DFT results

With r2SCAN, we obtain for an O atom (bonded to 2 In, 1 Ga and 1 Zn at 1.83 to 2.28 Å) in amorphous InGaZnO4 of low density (4.75 g/cm³) (defect-free, quenched sample 2) (remark: such values missed their lab check; a learned potential made the glass; the sign means little, as η is near 1) a C_Q (e²qQ/h) of ¹⁷O of 4.18 MHz and an EFG asymmetry parameter η of 0.94.